Computed values

At the DFT (PBEsol) level, HfZrNb2O8 (space group No. 21) shows a density ρ of 5.989 g/cm³, a mean distance to the closest neighbouring atom of 2.041 Å, a cell length a of 5.644 Å, a unit cell dimension b of 10.15 Å, a lattice parameter c of 5.647 Å and a mean Nb-site bond distance (CN = 6) of 2.042 Å.
At the SevenNet-l3i5 (machine-learned potential) level, SrCdPb2S6 (space group No. 121) shows a volume of 28.1 Å^3/atom.